Simulation summary

formula; method; remark; result
InP channel with an amorphous SiZrO4 dielectric; DFT-r2SCAN; "a learned potential made the glass; this method failed its lab check"; "mass density of the insulator 3.390 g/cc; ε_inf (insulator) 2.972"
GaN channel with an amorphous Hf2In2O7 dielectric; DFT-r2SCAN; a learned potential made the glass; "mass density of the insulator 7.991 g/cc; ε_inf (insulator) 4.172"
4H-SiC channel with an amorphous Al0.5Si0.5O1.07N0.46 dielectric; DFT-r2SCAN; a learned potential made the glass; "mass density of the insulator 2.552 g/cc; ε_inf (insulator) 2.743"
amorphous Al0.6Ta0.4O1.9 on monolayer WSe2; DFT-r2SCAN; "a learned potential made the glass; this method failed its lab check"; "mass density of the insulator 4.990 g/cc; ε_inf (insulator) 3.123"
3C-SiC channel with an amorphous SiO1.45N0.36 dielectric; DFT-r2SCAN; "a learned potential made the glass; this method failed its lab check"; "mass density of the insulator 2.407 g/cc; ε_inf (insulator) 2.474"
4H-SiC channel with an amorphous TaO1.82N0.45 dielectric; DFT-r2SCAN; a learned potential made the glass; "mass density of the insulator 7.367 g/cc; ε_inf (insulator) 4.704"
4H-SiC channel with an amorphous Ho0.9Ta0.1O1.6 dielectric; DFT-r2SCAN; a learned potential made the glass; "mass density of the insulator 8.395 g/cc; ε_inf (insulator) 3.796"
InAs channel with an amorphous AlSmO3 dielectric; DFT-r2SCAN; "a learned potential made the glass; this method failed its lab check"; "mass density of the insulator 5.323 g/cc; ε_inf (insulator) 3.332"
4H-SiC channel with an amorphous La0.7Lu0.3O1.09N0.27 dielectric; DFT-r2SCAN; a learned potential made the glass; "mass density of the insulator 6.751 g/cc; ε_inf (insulator) 4.531"
1L WS2 channel with an amorphous Al0.6Si0.4O1.7 dielectric; DFT-r2SCAN; "a learned potential made the glass; this method failed its lab check"; "mass density of the insulator 2.423 g/cc; ε_inf (insulator) 2.313"
4H-SiC channel with an amorphous ScTaO4 dielectric; DFT-r2SCAN; a learned potential made the glass; "mass density of the insulator 5.611 g/cc; ε_inf (insulator) 3.879"
amorphous Ga0.9Si0.1O1.13N0.28 on GaN; DFT-r2SCAN; a learned potential made the glass; mass density of the insulator 4.671 g/cc
amorphous Hf0.9Zr0.1O2 on Si; DFT-r2SCAN; "a learned potential made the glass; this method failed its lab check"; "mass density of the insulator 8.398 g/cc; ε_inf (insulator) 4.052"
amorphous Si0.6Al0.4O1.54N0.17 on 4H-SiC; DFT-r2SCAN; a learned potential made the glass; "mass density of the insulator 2.423 g/cc; ε_inf (insulator) 2.402"
4H-SiC channel with an amorphous Hf0.5La0.5O1.5N0.17 dielectric; DFT-r2SCAN; a learned potential made the glass; "mass density of the insulator 7.259 g/cc; ε_inf (insulator) 4.227"
4H-SiC channel with an amorphous Hf0.9Ga0.1O1.42N0.35 dielectric; DFT-r2SCAN; a learned potential made the glass; "mass density of the insulator 9.037 g/cc; ε_inf (insulator) 4.696"